Calculated properties

We ran PBE0-D4//rev-vdW-DF2 on solid Ta(C5H10N)5 (C5H10N has SMILES C1CC[N-]CC1) (molecular crystal, space group P21/c, 4 formula units per primitive cell) (remark: the same calculation in rev-vdW-DF2 missed its lab check on differences between like compounds) and found that its static-lattice sublimation energy is 120.3 kJ mol⁻¹, its molar enthalpy of sublimation at T = 298 K, taken as the electronic sublimation energy minus 2RT is 115.4 kJ mol⁻¹ and its D4 contribution to ΔE<sub>sub</sub> (static) is 154.8 kJ mol⁻¹.

When an extra Zr atom in amorphous Ru50Ta50 (relaxed from the largest voids, mean over sites) is calculated with RPBE on r2SCAN geometries (remark: not checked against measurements; a learned potential made the glass; some hops end in hardly any well), the transition-state solution energy for the easiest hop, relative to bulk zirconium is 1.97 eV.

We ran LAK + Landauer transport on Si at the Σ7 (21-30)[0001] symmetric tilt grain boundary in hcp Ru (substituting for Ru, 1.64 solute atoms per nm²) (remark: the same calculation in r2SCAN missed its lab check on pure metals' clean boundaries; the solute changed the boundary's structure; may not be converged) and found that its additional specific resistance due to the solute is 0.114 fΩ m², its AR is 0.692 fΩ m², its mean electron reflectance is 50.4 % and its Landauer conductance divided by cross-sectional area is 0.7282 ×10¹⁵ S/m².

When the etch step (*Ge)(*GeH)(*Si)SiH + F2(g) → (*GeH)(*Si)SiHF + *GeF (F2 breaking the Si-Ge back bond) on Si0.5Ge0.5(100)-(2×1), with one H on each dimer atom (at the Si that starts bonded to H at 1.49, Si at 2.36, Ge at 2.40 and Ge at 2.45 Å, whose 2.40 Å bond breaks, 1.22 nm² cell) is calculated with r2SCAN+rVV10 (remark: one random arrangement of the alloy), the outward surface dipole change per cell from before to after the step, with any gas-phase product removed is -0.21 e Å.

We ran binary-encounter-Bethe (BEB) theory on Hartree-Fock orbitals with an ωB97M-V threshold on gaseous GaMe(vinyl) (name: methyl(vinyl)gallium) (remark: not checked against measurements) and found that its total electron-impact ionization cross section at the peak is 11.3 Å² and its electron energy at which the ionization cross section peaks is 70 eV.

When Si-O cleavage by aqueous HF/CH3COOH in a Si(OH)<sub>3</sub>-OSiH<sub>3</sub> cluster representing SiO<sub>2</sub> (associative route in 1 M pre-associated etchant with 3 extra explicit solvent waters) is calculated with ωB97M-V/C-PCM//B3LYP-D4 (remark: this method missed its lab check), the relative Gibbs energy of the pre-reactive complex (25 °C, separated reactants as zero) is 29.6 kJ mol⁻¹, the first transition-state free energy referenced to the reactants at infinite separation (silicon–fluorine bond formation, 25 °C) is 54.7 kJ mol⁻¹, the relative free energy ΔG of the adduct IM1 at 25 °C (separated reactants taken as zero) is 43.5 kJ mol⁻¹, the free energy at 25 °C of the third activated complex (2 hydrogen transfers) with the separated reactants taken as zero is 47.8 kJ mol⁻¹, the Gibbs free energy of the third intermediate (adduct) relative to the separated reactants at 25 °C is 44.6 kJ mol⁻¹ and the G(product complex) − G(separated reactants) at 25 °C is 11.4 kJ mol⁻¹.

When the point defect Ru<sub>Al</sub> in rhombohedral perovskite lanthanum aluminate is calculated with DD-RSH-CAM (remark: less sure for a partly filled d or f shell; r2SCAN misplaces the host's 4f levels; the host's gap may be too wide), the double donor level (2+/+) above E<sub>v</sub> is 2.31 eV, the double donor level (2+/+) below E<sub>c</sub> is 4.08 eV, the donor level (+/0) above E<sub>v</sub> is 3.20 eV, the donor level (+/0) below E<sub>c</sub> is 3.19 eV, the acceptor level (0/-) above E<sub>v</sub> is 4.09 eV and the acceptor level (0/-) below E<sub>c</sub> is 2.30 eV.

When rutile TiO<sub>2</sub> with 6 Ti replaced by Zr in a supercell of 8 formula units (single SQS, zero stress, space group Cm, ideal rutile axes with a ≤ b) is calculated with DFT (PBEsol) (remark: not checked against measurements; undoped rutile TiO2 comes out much too soft; includes local shifts around the defects), the mean polar displacement Δ_Ti along a is 0.113 Å, the average polar displacement of Ti along b is 0.113 Å and the mean Ti polar displacement along the c axis is 0.009 Å.

We ran HSE06-D3(BJ)//r2SCAN+rVV10 on the reaction O-WF5* + ZnEt2 → O-WEtF4* + ZnEtF (ligand swap with a co-reactant; following O-H* + WF6 → O-WF5* + HF; the grafted W is bonded to one O of the surface) on hydroxylated α-cristobalite SiO<sub>2</sub>(101) with 4.9 single silanols per nm² (surface supercell of 1.63 nm²) (remark: not checked against measurements; a higher saddle may lie on the way) and found that its ΔE‡ (from the adsorbed state) is 0.68 eV, its ΔE‡ measured from the infinitely separated reactants is -0.09 eV, its ΔE‡_rev (adsorbed products) is 1.09 eV and its E<sub>a</sub>,overall incl. desorption (largest energy increase from any state to a later one) is 1.54 eV.

We ran one-shot HSE06 on r2SCAN+rVV10 orbitals and geometries on a free-standing (101) film of 5 cation layers cut from tetragonal (P42/nmc) HfO2 (indexed on a 3.6 × 3.6 × 5.2 Å cell, with 3 NH3 taken up on each face per 45 Å² cell) (remark: not checked against measurements; it may have no barrier to the lower form; sensitive to the arrangement of H; only metastable; the k-mesh can miss a band edge) and found that its bulk-referenced electron affinity (average of the two surfaces) is -0.42 eV.

When an O atom (bonded to 1 Ga and 3 Zn; 2.51 Å from the defect) at interstitial H (charge +1; as a hydroxyl; nearest metals Zn at 2.3 Å, Zn at 2.4 Å, Zn at 2.5 Å, Zn at 2.7 Å and Zn at 2.7 Å) in non-crystalline Ga-Zn oxide of metal composition Ga:Zn = 1:5 is calculated with LAK on r2SCAN geometries (remark: such values missed their lab check; a learned potential made the glass; includes a lasting rearrangement of the glass), the ¹⁷O quadrupolar coupling constant C_Q is -2.38 MHz.

When an In atom (bonded to 4 O; to 5 O without the defect; 2.06 Å from the defect) at an O vacancy (charge +2; the missing O was bonded to 1 In and 2 Ga; nearest metals In at 2.1 Å, Ga at 2.6 Å, Ga at 2.6 Å, In at 3.3 Å and Zn at 3.4 Å) in reduced-density amorphous InGaZnO<sub>4</sub> (ρ = 5.53 g cm⁻³) is calculated with DFT (r2SCAN) (remark: not checked against measurements; a learned potential made the glass; without the cell's charged background, about 0.2 eV higher per unit of positive charge; with the core hole its sign may differ), the In 1s binding energy shift in the initial-state approximation, relative to the In mean in the pristine film is 0.82 eV and the In 1s binding energy shift in the initial-state approximation, relative to the same atom without the defect is 0.43 eV.

When the initial uptake of Hf(NO3)4 after the inhibitor acetic acid (100 Pa; a full layer wherever it stays) on bare Cu(111) versus amorphous SiO2 with 4.1 OH per nm² (precursor at 10 Pa) is calculated with transition-state theory on optB88-vdW//r2SCAN+rVV10 (no better than guessing on published processes) (remark: r2SCAN+rVV10 missed its lab check on sticking probabilities; first steps on ideal surfaces, not a film's selectivity; one patch of a glass that a learned potential made; the limits are for a further step that takes 1 s or no time; the slab has a lower form; this approach missed its lab check on selectivity; uptake on Cu(111) is rough), the lower limit of log_10[R<sub>uptake</sub>(Cu(111))/R<sub>uptake</sub>(SiO<sub>2</sub>)] at 150 °C is -8.7 and the upper limit of log10 of the uptake rate on Cu(111) over that on SiO<sub>2</sub> at 150 °C is 0.1.

We ran DFT (r2SCAN) on CuNi<sub>2</sub>Ti in Pmmn (a < b setting) (remark: not checked against measurements) and found that its a-axis ρ₀λ figure of merit in the constant-mean-free-path approximation is 9.04 ×10⁻¹⁶ Ω m², its ρλ along the b axis at constant λ is 10.1 ×10⁻¹⁶ Ω m², its product of bulk resistivity and electron mean free path for current along c, with constant mean free path is 22.1 ×10⁻¹⁶ Ω m² and its product of bulk resistivity and electron mean free path, averaged over current directions, with constant mean free path is 11.8 ×10⁻¹⁶ Ω m².

We ran rev-vdW-DF2 on the reaction CH3CH2CH2* → CH3CHCH2* + H* on Cu(111) (remark: this method missed its lab check) and found that its forward barrier E<sub>a</sub>,fwd, referenced to the adsorbed reactant is 0.63 eV.

When an isolated pair of neutral N and W atoms (lowest electronic state found, head-on collision, by centre-of-mass energy) is calculated with scalar-relativistic r2SCAN (remark: not checked against measurements; lacks spin-orbit coupling, which matters here), the apsis of the collision at 1 eV is 1.302 Å, the apsis of the collision at 3 eV is 1.267 Å, the apsis of the collision at 10 eV is 1.182 Å, the apsis of the collision at 30 eV is 1.045 Å and the apsis of the collision at 100 eV is 0.850 Å.

When Pnma Rh2Si(010) with one adsorbed F atom per cell (lateral cell area of 80 Å²) is calculated with DFT (r2SCAN), the mean Si-F bond length at the interface with the substrate, added-atom bonds only is 1.66 Å.

We ran optB88-vdW//rev-vdW-DF2 on the reaction Rh(acac)(CO)2(g) + 3/2 CH3OH(g) → Rh(s) + 3/2 HCHO(g) + 3/2 C2H2(g) + 4 CO(g) + 7/2 H2(g) (acac: acetylacetonate) (remark: this method missed its lab check, putting depositions too far uphill) and found that its ΔE<sub>elec</sub> of reaction is 9.49 eV, its Gibbs free energy change at 200 °C for gaseous reactants and products each at 1 bar is 2.91 eV, its Gibbs free energy change at 300 °C for gaseous reactants and products each at 1 bar is 1.79 eV and its Gibbs free energy change at 400 °C for gaseous reactants and products each at 1 bar is 0.66 eV.

We ran PBEsol on rescaled r2SCAN geometries on an isolated 0.21 nm thick (110) slab of ruthenium aluminide in Pm-3m (number of atomic layers N = 1) (remark: this method missed its lab check on elements' work functions) and found that its work function is 4.83 eV.

We ran a collision-limit estimate on CCSD(T)//PBE0-D3(BJ) on the gas-phase reaction In(OMe) → In + OMe (remark: not checked against measurements; spin-orbit coupling is treated only roughly) and found that its log10 of the upper limit to the high-pressure-limit rate constant (s⁻¹) at 200 °C is -21.5, its log10 of the upper limit to the high-pressure-limit rate constant (s⁻¹) at 300 °C is -15.0 and its log10 of the upper limit to the high-pressure-limit rate constant (s⁻¹) at 400 °C is -10.4.

When the reaction Ti(N(CH3)2)2(NH)Cl* → Ti(N(CH3)2)2Cl* + NH* on N/Ti-terminated TiN(100) is calculated with optB88-vdW//rev-vdW-DF2 (remark: this method puts whole depositions too far uphill), the reaction energy with each species adsorbed separately is 2.11 eV.

We ran DFT (r2SCAN) on the point defect Co<sub>i</sub> in tungsten carbide in P-6m2 and found that its net Bader charge of cobalt is -0.30 e, its local magnetic moment on Co is 0.0 μB, its defect relaxation volume is 12.9 Å^3, its closest Co-C contact is 1.83 Å and its closest Co-W contact is 2.32 Å.

When CHOH(ads) → COH(ads) + H(ads) on IrAl(110) with mixed Al/Ir termination is calculated with r2SCAN+rVV10//rev-vdW-DF2 (remark: not checked against measurements), the reaction energy with each species adsorbed separately is -0.33 eV.

When wz-Ga<sub>0.75</sub>Sc<sub>0.25</sub>N with a cation-site Gd concentration of 16.7% (fully relaxed, single Ga<sub>28</sub>Sc<sub>12</sub>Gd<sub>8</sub>N<sub>48</sub> SQS) is calculated with r2SCAN+rVV10 (remark: this method missed its lab check), the high-frequency relative permittivity ε<sub>∞</sub> perpendicular to c is 6.08 and the ε<sub>∞</sub> parallel to c is 6.20.

When the Ta(CH<sub>3</sub>)<sub>3</sub>Cl<sub>2</sub> + AlH(CH<sub>3</sub>)<sub>2</sub> → Ta(CH<sub>3</sub>)<sub>3</sub>Cl + AlH(CH<sub>3</sub>)<sub>2</sub>Cl reaction with all species adsorbed on Al-terminated Al<sub>3</sub>Ta(110) is calculated with rev-vdW-DF2 (remark: this method puts whole depositions too far uphill; an adsorbed state has a lower form, perhaps behind a barrier), the reaction energy with each species adsorbed separately is -1.64 eV.

When wz-GaN with a cation-site Gd concentration of 33.3% ((0001)-oriented film at -1% biaxial strain, single Ga<sub>32</sub>Gd<sub>16</sub>N<sub>48</sub> special quasirandom structure, monodomain) is calculated with DFT (PBEsol) (remark: not checked against measurements), the second-order elastic constant C11 is 219 GPa, the second-order elastic constant C12 is 120 GPa, the second-order elastic constant C13 is 116 GPa, the second-order elastic constant C33 is 223 GPa and the second-order elastic constant C44 is 49 GPa.

When cleavage of fluorine from surface-bound SiF<sub>2</sub>I, with SiFI and F both staying adsorbed, on C54-TiSi<sub>2</sub>(111) terminated by silicon is calculated with rev-vdW-DF2, the r(F···Si) of the scissile bond in the transition structure is 2.23 Å, the ν<sub>imag</sub> of the transition state (magnitude, slab frozen) is 141 cm^-1, the net atomic Bader charges summed over the adsorbate in the transition state is -0.87 e and the ZPE difference between transition state and initial state is -0.02 eV.

When Zn-site Sc at the (111) ISF in zinc telluride in F-43m (defect charge of +1) is calculated with DFT (r2SCAN) (remark: not checked against measurements), the dopant segregation energy at the site closest to the fault plane, taken from the side of the polar fault with the lower dopant energy, negative values meaning segregation is favored is -0.055 eV.

When the aqueous cleavage of the Si-Cl bond of Si(SiH3)3-Cl (a cluster model of silicon after a halogen's etch) by F⁻ (1 further explicit water, etchant at 1 mol/L, associative path) is calculated with PBE0-D3(BJ)/SMD//B3LYP-D4 (remark: this method missed its lab check; with so few waters the separated reactants lie too high, so the etchant seems too reactive), the relative Gibbs energy of the pre-reactive complex (25 °C, separated reactants as zero) is 26.4 kJ mol⁻¹, the G<sub>rel</sub> of the intermediate (adduct, 25 °C, separated reactants as reference) is -53.7 kJ mol⁻¹ and the G(product complex) − G(separated reactants) at 25 °C is -60.0 kJ mol⁻¹.

When the wet-etch step in which NH<sub>3</sub> in water breaks the Sn-O bond of the SnO<sub>2</sub> cluster model Sn(OH)<sub>3</sub>-OSn(OH)<sub>3</sub> (explicit solvation by 3 further H2O, 1 mol dm⁻³ etchant, mechanism in which the metal first coordinates the new ligand) is calculated with ωB97M-V/SMD//B3LYP-D4 (remark: this method missed its lab check; includes the metal's uptake of water; the metal may hold too few waters; forms with a further bridge, which can be much lower, were left out), the reactant complex (RC) electronic energy relative to infinitely separated reactants is -185.0 kJ mol⁻¹, the relative electronic energy of TS1 (Sn–N bond forming, separated reactants = 0) is -137.2 kJ mol⁻¹, the INT electronic energy vs. separated reactants (non-water ligand added to metal, target bond unbroken) is -203.6 kJ mol⁻¹, the E<sub>el</sub>(TS2, Sn–O cleavage) − E<sub>el</sub>(separated reactants) is -153.1 kJ mol⁻¹ and the E<sub>el</sub>(product complex) − E<sub>el</sub>(separated reactants) is -157.3 kJ mol⁻¹.

When gaseous i-Si4H10 (name: isotetrasilane) is calculated with binary-encounter-Bethe (BEB) theory on Hartree-Fock orbitals with an ωB97M-V threshold (remark: not checked against measurements), the k<sub>ion</sub> (Maxwellian electrons, k<sub>BT</sub> = 2 eV) is 5.3e-16 m³/s, the k<sub>ion</sub> (Maxwellian electrons, k<sub>BT</sub> = 3 eV) is 4.3e-15 m³/s, the k<sub>ion</sub> (Maxwellian electrons, k<sub>BT</sub> = 5 eV) is 2.8e-14 m³/s and the k<sub>ion</sub> (Maxwellian electrons, k<sub>BT</sub> = 10 eV) is 1.4e-13 m³/s.

When Ir<sub>2</sub>Y<sub>5</sub> in C2/c (r2SCAN-optimized geometry with lattice parameters b < c < a) is calculated with r2SCAN + Boltzmann transport with a constant mean free path (remark: this method missed its lab check; a component's sign depends on the scattering that is assumed; the bands' parts of the mean Hall coefficient nearly cancel, so unequal scattering could change even its sign), the ordinary Hall coefficient R<sub>0</sub> in the weak-field limit at 295 K, averaged over directions (negative for electron-like carriers) is -2.45 ×10⁻¹⁰ m³/C.